Simulation summary

COS adsorbed on α-cristobalite SiO2(101) with 2.4 –OSi(CH3)3 and 2.4 –OH per nm², coverage 0.61 per nm², reacted: C2H3SO (with CH3 from the surface, on Si)
functional: r2SCAN+rVV10
remark: not checked against measurements; one of several forms of this termination; other products may be lower
reaction energy for chemisorption from the gas, with reaction at the surface (negative = exothermic): -0.84 eV

a-InGaO (In:Ga = 2:1), O atom (bonded to 2 In and 1 Ga; 2.46 Å from the defect) at an O vacancy holding two H (charge 0; as two H on metals; the missing O was bonded to 3 In and 1 Ga; nearest metals Ga at 1.9 Å, In at 2.2 Å, In at 2.3 Å, In at 2.5 Å and In at 3.4 Å)
functional: r2SCAN
remark: such values missed their lab check; a learned potential made the glass
¹⁷O NMR quadrupolar coupling parameter C_Q: 3.84 MHz
η_Q: 0.72

gas-phase addition of SiH4 to MoO2F2 to form MoH(O)(SiH3O)F2
functional: ωB97X-D3(BJ)
reaction entropy change ΔS at 298 K and a pressure of 1 bar: -124.0 J/(mol K)
zero-point energy difference (products minus reactants): 9.0 kJ mol⁻¹

S substituting for Ni at the coincidence interface of Pnma NiSi(010) with two sheets of graphene, one solute atom per 1.13 nm², matched at 4:21 surface cells, rotated by 12.6°, graphene strained by 2.4% and 1%
functional: r2SCAN+rVV10
remark: the same calculation in r2SCAN missed its lab check; an idealized interface, with no sites tried inside the graphene
solute-induced change in the work of separation per solute atom in the Rice-Wang model, solute on the NiSi side after fracture (negative = embrittling): -0.62 eV
solute-induced change in the work of separation per unit area, with the solute left on the NiSi fracture surface: -0.09 J m⁻²

antipolar o-HfO2 (Pbca) doped with 3.12 cat.% Gd and with F on 1.56% of the anion sites, stress-free, one quasi-random Hf31GdO63F cell
functional: r2SCAN+rVV10
cell volume per cation: 33.13 Å3

β-Si3N4, germanium–phosphorus complex (Ge_Si–P_Si), charge +1
functional: r2SCAN
remark: such values missed their lab check
N 1s initial-state CLS (binding-energy scale, perfect-crystal reference) of one atom at a distance of 2.9 Å from the defect centre: 1.47 eV
N 1s initial-state CLS (binding-energy scale, perfect-crystal reference) of one atom at a distance of 3.0 Å from the defect centre: 0.64 eV
initial-state E_B(defective) − E_B(pristine) for Si 2p, averaged over 2 atoms 3.6 Å from the defect center: 0.69 eV
initial-state Si 2p core-level binding-energy shift relative to the perfect crystal (single atom 3.9 Å from the defect center, lower value of the 2 inequivalent sites at that distance): 0.33 eV
initial-state Si 2p core-level shift (CLS, binding-energy scale) from pristine bulk for one atom in the shell 3.9 Å from the defect center, higher in value of the shell's 2 site classes: 0.70 eV
Si 2p initial-state CLS (binding-energy scale, perfect-crystal reference) of one atom at a distance of 4.2 Å from the defect centre: 0.33 eV

unmodified α-Al2O3(0001) surface, etch step (*F)2(*O)3AlF → the surface without it + AlF3(g) (AlF3 leaving; once the site has reacted with 3 HF), 1.37 nm² cell
functional: rev-vdW-DF2//r2SCAN+rVV10
remark: not checked against measurements; other bonds change too
overall reaction energy to the desorbed products: 5.51 eV
reaction energy of the product desorption step: 4.33 eV

gas-phase reaction SnCl3(OMe) → SnCl3 + OMe
functional: PBE0-D3(BJ)
remark: not checked against measurements
bond dissociation enthalpy (BDE) at 298 K: 275.8 kJ mol⁻¹
molar reaction entropy Δ_rS_m at 298 K and 1 bar: 164 J/(mol K)

reaction CuHCl⁺(g, rearranged) → CuCl(g) + H⁺(g)
functional: ωB97M-V//ωB97X-D3(BJ)
remark: not checked against measurements
energy change on dissociation at 0 K: 7.64 eV

[RuF6]³⁻ in aqueous solution, octahedral, doublet
functional: B3LYP-D4/C-PCM with no outer waters
Ru-F distance: 2.033 angstrom

gaseous Mo(NtBu)Me2⁺, cation of: (tert-butylimido)dimethylmolybdenum
functional: ωB97M-V//ωB97X-D3(BJ)
multiplicity of the electronic ground state: 2

monoclinic HfO2(001) on amorphous SiO2, O atom (bonded to 4 Hf at 2.13 to 2.26 Å; 3.3 Å from the defect's centre; 5.1 Å into the monoclinic HfO2 from the interface) at interstitial H (charge +1; 4.8 Å into the monoclinic HfO2 from the interface) in a stack
functional: HSE06 ΔSCF
remark: atoms' shifts narrowly missed their lab check; one small model of the interface
O 1s core-level shift relative to the same atom in the defect-free structure: 0.19 eV

gaseous TiCl3(NSi2H6), name: trichloro(disilylamido)titanium
functional: ωB97M-V//ωB97X-D3(BJ)
anion relaxation energy (E_relaxed − E_neutral geometry): -0.67 eV

3C-SiC (F-43m) containing 1.8×10²¹ cm⁻³ of substitutional Ge_Si (3.7% of the Si sublattice), periodic array of neutral dopants, at the undoped r2SCAN lattice, site symmetry -43m
functional: r2SCAN
remark: not checked against measurements
average distance from Ge to its nearest neighbors: 1.953 angstrom
magnitude of the Ge off-centring from the lattice site: 0.00 angstrom
mean undoped-host bond length at the substitution site: 1.887 angstrom

bare Ru(0001) surface, HfCl4 adsorbed on a full inhibitor layer of 1,2,4-triazole (bound by triazole → C2H3N3*; 3.8 per nm²), less one molecule per cell,, 1.57 nm² cell, gas at 10 Pa
functional: transition-state theory on rev-vdW-DF2//r2SCAN+rVV10
remark: not checked against measurements; with estimated vibrations
log10 θ_eq of the intact molecule at 250 °C, neglecting reactions: 0.0

B2 AlNi (Pm-3m), indium incorporated on the nickel sublattice (In_Ni)
functional: PBEsol
remark: not checked against measurements
Ω_rel: 13.5 Å3
slope of the defect formation energy versus biaxial strain in the (001) plane (tensile positive): -101 meV/%
dE_f/dε (uniaxial stress ∥ [100], tensile ε > 0): -31 meV/%

a-GaZnO (Ga:Zn = 1:1), Ga atom (bonded to 4 O; 3.09 Å from the defect) at an O vacancy holding two H (charge +2; as one H on metal and a hydroxyl; the missing O was bonded to 2 Ga and 2 Zn; nearest metals Ga at 1.8 Å, Zn at 2.6 Å, Zn at 2.9 Å, Ga at 3.0 Å and Zn at 3.1 Å)
functional: LAK on r2SCAN geometries
remark: such values missed their lab check; a learned potential made the glass
quadrupole interaction constant C_Q of the ⁷¹Ga nucleus: -13.6 MHz

gas-phase formation of Mo(SiCl3)Cl3 and HCl from MoCl4 and SiHCl3 by silylation
functional: PBE0-D3(BJ)//ωB97X-D3(BJ) (ωB97X-V for some structures)
remark: not checked against measurements
activation enthalpy at 298 K relative to the separated reactants on the triplet surface: 132.2 kJ mol⁻¹

the gas-phase dissociation NEt3 → CH3CHN(CH2CH3)2 + H, parent molecule: triethylamine
functional: ωB97M-V//ωB97X-D3(BJ)
remark: not checked against measurements
D_0: 3.78 eV

SiBr4* on Si-terminated Mo3Si(110)
functional: detailed balance with unit sticking on optB88-vdW//rev-vdW-DF2
remark: the same calculation in rev-vdW-DF2 missed its lab check on binding energies
log10 of the rate constant for desorption in s⁻¹ at 200 °C: 9.4
log10 of the rate constant for desorption in s⁻¹ at 300 °C: 10.5
log10 of the rate constant for desorption in s⁻¹ at 400 °C: 11.3

CsCl-type BeNi
functional: r2SCAN
remark: not checked against measurements; the lattice has imaginary phonons at 295 K in one or more functionals
S_F, summed over both spins: 40.0 Å⁻²
v_F (Fermi-surface average): 6.61 ×10⁵ m/s
N(E_F): 0.606 states/(eV atom)

the aqueous cleavage of the Al-O bond of Al(OH)2(H2O)-OAl(OH)2(H2O) (a cluster model of Al2O3) by H2PO4⁻, 3 further explicit waters, etchant at 1 mol/L, an alternative to the lowest path found, a path on which the metal first binds the new group
functional: ωB97M-V/C-PCM//B3LYP-D4
remark: this method missed its lab check; the metal has fewer neighbors than in many solids, so may react far more easily than its film; the metal may hold too few waters; ωB97M-V's barriers on metals are below measured ones; forms with a further bridge, which can be much lower, were left out
activation free energy at 25 °C (largest rise from the reactants or any earlier minimum): 40.3 kJ mol⁻¹

amorphous mixed oxide of indium, gallium and zinc in the atomic proportions 2:3:1, O atom (neighbours Ga at 1.83 Å (which has 4 O), Ga at 1.84 Å (4 O), Zn at 2.06 Å (4 O)), defect-free, quenched sample 1
functional: LAK ΔSCF on r2SCAN geometries
remark: not checked against measurements; a learned potential made the glass
O 1s core-level binding energy shift relative to the O average in the defect-free film: 0.37 eV

a-GaZnO (Ga:Zn = 5:1), Ga atom (bonded to 5 O; 3.48 Å from the defect) at an O vacancy (charge +2; the missing O was bonded to 2 Ga and 1 Zn; nearest metals Ga at 2.0 Å, Zn at 2.4 Å, Ga at 2.9 Å, Ga at 3.0 Å and Ga at 3.1 Å)
functional: HSE06 on r2SCAN geometries
remark: such values missed their lab check; a learned potential made the glass; includes a lasting rearrangement of the glass
quadrupole interaction constant C_Q of the ⁷¹Ga nucleus: -8.9 MHz